crystal; space group; case; functional; formation energy [eV/atom]; lab value
Cs₂PbTe₂; P1̄; -; r2SCAN; -0.9; -
ThFe2Co2Si2P10; C2/m; -; r2SCAN+rVV10; -0.6; -
Na₆Ga₂O₄(O₂)₂He; P1; no spin; r2SCAN; -1.4; -
Li₁₂InAl₃Sb₈; P4̄; -; r2SCAN+rVV10; -0.6; -
Hf3Zr3O10Se2; P21/c; -; r2SCAN+rVV10; -3.4; -
LiCuZnSiS₄; P4̄2₁m; -; HSE06; -0.5; -
V₁₃WS₂₆; P3̄; -; r2SCAN; -1.0; -
Ti₈Sn₁₅TeO₄₈; Cm; -; HSE06; -2.1; -
Ba₄Zn₅As₄O₃; Pmna; -; r2SCAN+rVV10; -1.4; -
SrTi₄Zn; P3̄m1; -; r2SCAN+rVV10; 0.0; -
Li₆SrMg₄Si₂Te₂Se₂; R3̄m; -; r2SCAN; -1.0; -
disodium metasilicate; Cmc2₁; -; r2SCAN; -2.6; formation enthalpy -2.6859 eV/atom (298 K)